m-zirconium(IV) oxide, yttrium–vacancy defect pair (Y_{Zr}–V_{O}), charge -1, on the O site with 3 Zr at 2.05 to 2.16 Å, atom: Zr with 6 O at 2.05 to 2.31 Å, 2.0 Å from the defect / r²SCAN (remark: the vacancy's electrons may be shared out unevenly) / Bader charge of Zr (ground state): 2.12 e / change in the Bader charge of Zr (from the perfect crystal): -0.54 e